Computed values

| Compound | Symmetry | Theory | Elastic constant C44 [GPa] | Poisson's ratio (Hill average) | Longitudinal speed of sound in a polycrystal [km/s] | Transverse speed of sound in a polycrystal [km/s] | Elastic Debye temperature [K] |
|---|---|---|---|---|---|---|---|
| Hf5Fe4Pd | P4/mmm, no. 123 | PET-OMat-S (machine-learned potential) | 55.96 | 0.323 | 4.363 | 2.229 | 295.2 |